Simulation summary

## zinc-blende AlP, Si_P
DD-RSH-CAM results
remark: this method missed its lab check on levels
emission FWHM at room temperature for electron capture in charge state 0: 0.38 eV